Computed values

HSE06 run on Ir2P3H9 (R32) finished: calculated min. direct gap = 2.48 eV
GGA-PBE run on lithium borocarbide (P-6m2) finished: formation energy = -0.38 eV atom⁻¹